DFT-r2SCAN run on ferroelectric LiTaO3 [R3c], Cu on Ta's site (remark: this charge state isn't settled) finished: distance between Cu and its nearest neighbor O in the +4 charge state = 1.78 Å, Cu dopant offset from the lattice site at q = +4 = 0.59 Å